Computed values

NaO<sub>6</sub>OsYb<sub>2</sub> (Pmn2<sub>1</sub>); r2SCAN; energy above hull (E<sub>hull</sub>) 22 meV/atom; atomization energy per atom 5.46 eV/atom; mass density 8.18 g/cm3; spin-orbit-corrected formation energy per atom -2.457 eV/atom
Cu<sub>2</sub>MgS<sub>2</sub> (P-3m1); r2SCAN; energy above hull (E<sub>hull</sub>) 61 meV/atom; atomization energy per atom 3.83 eV/atom; mass density 4.63 g/cm3